{"formula": "In5N2As3", "sg": "Imm2, No. 44", "xc": "r2SCAN", "remark": "without LO-TO splitting", "ω_max(Γ) [cm-1]": 535}